First-principles data

Crystal  Symmetry  Case  Functional  Density of states within about 0.2 eV of the Fermi level [states/eV per atom]
VWTaC3  P3m1  (11-20) surface, 9.2 Å film  SG4  0.431